First-principles data

## acac_ad + H2O_ad → Hacac_ad + OH_ad on the (100) surface of Rh, Hacac: acetylacetone (enol), acac: acetylacetonate
r2SCAN+rVV10//rev-vdW-DF2 results
remark: the same calculation in rev-vdW-DF2 missed its lab check
activation barrier from the separately adsorbed reactants: 0.08 eV

## α-cristobalite SiO2(101) surface with 4.9 single silanol groups per nm², C atom (bonded to H, O and 2 C; one of 4 alike) of intact adsorbed Zr(OiPr)4, coverage 0.61 per nm²
r2SCAN on r2SCAN+rVV10 geometries results
remark: at best metastable, as a reacted form is lower
Bader charge of C (ground state): 0.60 e
Bader charge of C (with the core hole, counting its charge): -0.53 e
adsorbate's gain of Bader electrons with the core hole (which overstates the charge transfer): 0.05
range of the initial-state C 1s shifts over the like atoms (highest less lowest): 0.15 eV

## Mo in #229, interstitial C paired with Mn substituting for Mo, 108-site supercell, 2.13 Å apart, sharing 4 host neighbours, C beside 5 Mo
PBEsol on rescaled r2SCAN geometries results
remark: not checked against measurements; the functionals find different magnetic states; the interaction reaches far, so further shells and periodic images may matter
binding energy (positive if they attract): 0.043 eV

## gaseous TeO2(OH), name: hydroxodioxotellurium
binary-encounter-Bethe (BEB) theory on G0W0 levels//ωB97X-D3(BJ) results
remark: this method missed its lab check
peak total electron-impact ionization cross section: 9.26 Å²

## clean m-HfO2(001), N atom (bonded to 2 C and Hf, and to Hf of the surface; one of 2 alike) of intact adsorbed Hf(NMe2)4, coverage 0.95 per nm²
HSE06 ΔSCF on r2SCAN+rVV10 geometries results
remark: not checked against measurements; the surface is metastable, as it has a lower form; partly dissociated, with a bond stretched by over 18%; includes a rearrangement of the slab
core-level N 1s binding-energy shift (relative to N bonded to 2 C and Hf in gaseous Hf(NMe2)4): 0.24 eV

## wurtzite Zn0.67Mg0.33O with Se on 4.17% of the anion sites, stress-free, one quasi-random Zn32Mg16O46Se2 cell, uniform polarization reversal through the layered hexagonal structure
LDA results
remark: not checked against measurements
switching barrier: 82.6 meV per formula unit
energy of the reversed state relative to the start, with the dopants left in place: 9.7 meV per formula unit
spontaneous polarization (half the charge switched along c): 81.9 μC/cm²

## hydroxyl-terminated MgO(111) with 13.1 bridging OH groups per square nanometer, Cl atom (bonded to Zr; accepting an H bond from O; one of 4 alike) of intact adsorbed ZrCl4, coverage 1.09 per nm²
r2SCAN on r2SCAN+rVV10 geometries results
Bader charge of Cl (ground state): -0.67 e
Bader charge of Cl (with the core hole, counting its charge): 0.05 e
adsorbate's gain of Bader electrons with the core hole (which overstates the charge transfer): 0.18
range of the initial-state Cl 2p3/2 shifts over the like atoms (highest less lowest): 0.07 eV

## aluminum nitride (AlN), Sb_{N} defect, net spin 0 μB at charge 0 and 1 μB at charge -1
HISS results
mass-weighted displacement ΔQ between the charge states (0/-1): 2.30 amu^½ Å
largest displacement of an atom between the charge states (0/-1): 0.19 Å

## the aqueous cleavage of the Si-H bond of Si(OSiH3)(SiH3)2-H (a cluster model of silicon's native oxide) by HF with H3O⁺, 3 further explicit waters, etchant at 1 mol/L, its parts already together, associative path
LC-ωPBE-D3(BJ)/SMD//B3LYP-D4 results
remark: this method missed its lab check
Gibbs energy barrier at 25 °C (largest rise from the reactants or any minimum reached first): 89.9 kJ/mol
log10 of the Eyring rate per bond in s⁻¹ (25 °C, 1 mol/L of preassociated etchant): -3.0

## amorphous In-Ga-Zn-O (In:Ga:Zn = 3:2:1), In atom (bonded to 5 O; to 6 O without the defect; 3.84 Å from the defect) at interstitial H (charge -1; as a hydroxyl; nearest metals In at 2.6 Å, Ga at 2.6 Å, In at 2.6 Å, In at 2.6 Å and Ga at 2.9 Å)
r2SCAN results
remark: such values missed their lab check, which had only other elements; a learned potential made the glass; it may ionize in a larger cell; metals trap two of the electrons, and in HSE06 such forms are almost never as stable as charge +1
quadrupole coupling C_Q of ¹¹⁵In: 278 MHz
field-gradient asymmetry η: 0.40

## titanium silicide (TiSi2) in #70, Ar_{i} migration, at rest Ar takes a site of Si and pushes that atom out, with a the shortest axis and c the longest
RPBE on rescaled r2SCAN geometries results
remark: not checked against measurements; the small cell strains the interstitial, raising its energy; the small cell strains the saddle, raising its energy; an unconverged hop may be higher; a lower path may have been missed; by separate channels that join only at a higher energy
migration barrier for diffusion within the (010) plane (without zero-point energy): 0.88 eV
migration barrier for diffusion within the (010) plane (with zero-point energy from r2SCAN): 0.87 eV

## titanium aluminum carbide (Ti2AlC) in #194, Sn_{i} migration
r2SCAN results
magnetic moment of Sn (at the transition state): 0 μB
relaxation volume (at the transition state): 18.4 Å³
shortest Sn-Al distance (at the transition state): 2.52 Å
shortest Sn-Ti distance (at the transition state): 2.80 Å

## a single Al adatom on Al(111) with Ag in a quarter of its top layer
transition-state theory on r2SCAN+rVV10 results
remark: not checked against measurements; the added element's arrangement is assumed
rate per path of hopping in the easiest direction (25 °C): 4.4e+08 s⁻¹
rate per path of hopping in the easiest direction (100 °C): 2.8e+09 s⁻¹
rate per path of hopping in the easiest direction (250 °C): 2.3e+10 s⁻¹
rate per path of hopping in the easiest direction (400 °C): 7.6e+10 s⁻¹

## 4H-SiC, Al_{Si}–Be_{Si} complex, 4H polytype, charge 0, spin 1/2, on the hexagonal site of Si and the quasi-cubic site of Si, about Cs symmetry, nucleus: Al with 4 C at 1.95 to 2.08 Å, part of the defect, 4.46 Å from the atom with the most spin
HSE06 results
remark: the ground state is unsure; may be spin-contaminated; the isotropic part lacks core polarization
isotropic ²⁷Al hyperfine coupling a: 23.3 MHz
axial ²⁷Al hyperfine coupling b (A∥ = a + 2b): -8.02 MHz

## indium zinc oxide (amorphous, 1 In per 1 Zn), Zn atom (neighbours O at 1.89, 1.97 and 2.06 Å; H at 1.60 Å; nearest metal Zn at 2.80 Å; 1.6 Å from the defect) at interstitial H (charge -1; as H on metal; nearest metals Zn at 1.6 Å, In at 2.0 Å, Zn at 2.4 Å, Zn at 2.7 Å and Zn at 3.1 Å)
r2SCAN results
remark: not checked against measurements; a learned potential made the glass; usually not the lowest form at this charge; includes a lasting rearrangement of the glass; without the cell's charged background, about 0.2 eV higher per unit of positive charge; with the core hole its sign may differ
initial-state Zn 1s binding-energy shift (relative to its element's mean in the defect-free film): 0.34 eV
initial-state Zn 1s binding-energy shift (relative to the same atom without the defect): 0.28 eV

## amorphous Ga-Zn oxide (Ga:Zn = 1:2), O atom (neighbours Ga at 1.83 Å (which has 4 O), Ga at 1.84 Å (4 O), Zn at 2.13 Å (4 O); 3.5 Å from the defect) at an O vacancy (charge +2; the missing O was bonded to 1 Ga and 2 Zn; nearest metals Ga at 1.9 Å, Zn at 2.6 Å, Zn at 3.0 Å, Ga at 3.0 Å and Zn at 3.6 Å)
r2SCAN results
remark: not checked against measurements; a learned potential made the glass; without the cell's charged background, about 0.2 eV higher per unit of positive charge; with the core hole its sign may differ
initial-state O 1s binding-energy shift (relative to its element's mean in the defect-free film): -0.49 eV
initial-state O 1s binding-energy shift (relative to the same atom without the defect): -0.83 eV

## PH3(ads) → PH2(ads) + H(ads) on the Cu(111) surface
harmonic transition-state theory on rev-vdW-DF2 results
remark: this method missed its lab check on barriers
log10 of the forward rate constant in s⁻¹ (200 °C): 6.9
log10 of the forward rate constant in s⁻¹ (300 °C): 7.9
log10 of the forward rate constant in s⁻¹ (400 °C): 8.5
log10 of the backward rate constant in s⁻¹ (300 °C, per site at unit coverages): 7.1
log10 of the reaction probability per collision from the gas (300 °C): -0.9

## Zn_Al point defect close to the interface of amorphous Al2O3 on amorphous InGaZnO4, 2.0 Å into the amorphous Al2O3 from interface 2, at a site bonded to 4 O
HSE06 results
remark: one site in one model; a metastable level; involves a charge at which the stack's own anions bond to each other; not converged with the cell's size; this method missed its lab check
transition level above valence band of amorphous InGaZnO4 (+1/0): 1.15 eV
transition level below conduction band of amorphous InGaZnO4 (+1/0): 1.47 eV
transition level above valence band of amorphous Al2O3 (+1/0): 0.95 eV
transition level below conduction band of amorphous Al2O3 (+1/0): 4.49 eV

## the gas-phase protolysis Si(CH3)4 + CH3C(O)OH → Si(CH3)3(OC(CH3)(O)) + CH4
ωB97X-D3(BJ) results
Si-O distance (new bond in the first product): 1.71 Å
Si-O Mayer bond order (new bond in the first product): 1.00
Hirshfeld charge on the Si in the first product: 0.45 e
H-C distance (new bond in the second product): 1.10 Å
H-C Mayer bond order (new bond in the second product): 1.00

## a-SrTiO3, reaction Sr-O + H2 → Sr-H + H-O of one molecule with one Sr-O bond, at one 2.59 Å bond picked as typical, with the attacked Sr bonded to 7 O, and the leaving O to 1 Ti and 3 Sr at angles of 89°, 97° and 110° to the bond, at the transition state
r2SCAN+rVV10 results
remark: a learned potential made the glass; other bonds change too; reducing the cations instead may be far more favourable; the attacked bond doesn't fully break
imaginary wavenumber with the rest of the glass held still: 168 cm-1
distance from the attacked Sr to the leaving O: 2.74 Å
distance from the attacked Sr to the molecule's attacking H: 2.67 Å
distance from the molecule's attacking H to the transferred H: 1.13 Å
distance from the leaving O to the transferred H: 1.14 Å

## amorphous In-Ga-Zn oxide (In:Ga:Zn = 2:3:1), O atom (bonded to 2 In and 1 Ga at 1.80 to 2.14 Å), defect-free, quenched sample 6
HSE06 on r2SCAN geometries results
remark: such values missed their lab check; a learned potential made the glass
quadrupole coupling C_Q of ¹⁷O: 5.17 MHz

## gaseous GaMe2(acac), name: (acetylacetonato)dimethylgallium
G0W0@ωB97X-D3(BJ)//ωB97X-D3(BJ) results
remark: not checked against measurements
binding energy of occupied level 26 (counted from the highest, with levels of like energy grouped): 31.8 eV

## HfO2/nitrided SiO2 on Si(001), model's only Hf atom bonded to three O and two N in the amorphous HfO2 in a stack
PBEsol on HSE06 geometries results
remark: atoms' shifts narrowly missed their lab check; one small model of the interface; the frozen core made Hf's shifts 21% too large in test molecules
initial-state Hf 4f binding-energy shift (relative to the mean line inside the amorphous HfO2): -0.60 eV

## gallium zinc oxide (amorphous, 2 Ga per 1 Zn), O atom (neighbours Ga at 1.84 Å (which has 4 O), Zn at 1.92 Å (5 O), Zn at 2.02 Å (4 O), Zn at 2.18 Å (4 O)), defect-free, quenched sample 6, 1 eV broadening, energy scale calibrated to ZnO's measured peak
r2SCAN with half a core hole results
remark: not checked against measurements; a learned potential made the glass
peak cross-section of the O K-edge absorption (1st of 4 peaks): 0.95 Mb
peak cross-section of the O K-edge absorption (2nd of 4 peaks): 1.04 Mb
peak cross-section of the O K-edge absorption (3rd of 4 peaks): 0.73 Mb
peak cross-section of the O K-edge absorption (4th of 4 peaks): 0.52 Mb